Simulation summary

| compound | space group | case | theory | remark | result |
|---|---|---|---|---|---|
| AgPtLa$_2$Mg$_4$ | Amm2 | neutral vacant Ag site, 32-atom cell | HSE06 | - | density of states within about 0.4 eV of the Fermi level 0.513 states/eV per atom |
| ScLaO$_3$(001) slab | P2$_1$/m | 19.2 Å film | HSE06 | - | surface energy 0.64 J/m² |
| H$_4$MnAs$_3$NS$_6$ | R3 | C-for-N substitution, 1 in 4 | optPBE-vdW | doubtful: it includes the strain energy of another functional's geometry | substitution energy 1.33 eV |
| VFr$_2$OF$_5$ | I4mm | N-for-O substitution, 1 in 4 | r2SCAN | doubtful: the run may have ended in a false, metastable or unconverged electronic or spin state | mean distance from the doped site to its nearest neighbour 1.731 Å |
| Ir$_2$FeNb | P4/mmm | - | PBEsol+DMFT | - | largest lasting moment of a d shell in the paramagnet 0.851 μB; largest instantaneous moment of a d shell 1.968 μB |
| Ni$_3$La$_4$Sb$_8$ | P$\bar{4}$m2 | neutral vacant La site (13-fold site), 30-atom cell, from the pure elements | r²SCAN+rVV10 | - | formation energy 4.69 eV |
| ordered Zr$_{0.5}$Ti$_{0.5}$Se$_{1.5}$Te$_{0.5}$ | P3m1 | Ga-for-Ti substitution, 1 in 4 | HSE06+D3(BJ) | - | density of states within about 0.4 eV of the Fermi level 0.140 states/eV per atom |
| VTi$_3$Si$_2$Ge$_2$ | Pmmm | neutral vacant Ge site, 32-atom cell | r2SCAN | - | density of states within about 0.4 eV of the Fermi level 0.668 states/eV per atom |
| Nb$_4$GeC$_2$Sb | P$\bar{6}$m2 | - | r2SCAN | - | density of states within about 0.4 eV of the Fermi level 0.436 states/eV per atom |
| Rb$_2$AsOF$_5$ | I4mm | - | PBEsol | - | volume 17.4 Å³ per atom |
| CuAg$_2$Mg(100) slab | I4/mmm | 8.0 Å film | HSE03 | - | work function 3.98 eV |
| Ti$_2$CrTe$_4$(110) slab | C2/m | 3.6 Å film | PBEsol+DMFT | - | largest lasting moment of a d shell in the paramagnet 4.425 μB; largest instantaneous moment of a d shell 4.493 μB |
| RhMgRbCl$_6$ | P312 | - | SevenNet-0 (machine-learned potential) | - | elastic constant C44 6.29 GPa; Poisson's ratio (Hill average) 0.307; longitudinal speed of sound in a polycrystal 3.264 km/s; transverse speed of sound in a polycrystal 1.724 km/s; elastic Debye temperature 187.1 K |
| WV$_2$Si$_6$ | C222 | neutral vacant W site, 36-atom cell, from the pure elements | HSE06 | doubtful: it includes the strain energy of another functional's geometry | formation energy 3.23 eV |
| Mg2Cd2S3Te | R3m | Bi substituting for Te, 1 in 4 | SOGGA | doubtful: the moment doesn't fit the electron count, so bands are partly filled on this k-mesh | net spin moment of the cell 0.632 μB; largest spin moment on one atom 0.200 μB |
| MoW$_2$N$_3$ | P1 | neutral vacant W site (site 3 of 3), 36-atom cell, from the pure elements | r²SCAN+SOC | doubtful: it includes the strain energy of another functional's geometry | formation energy -2.27 eV |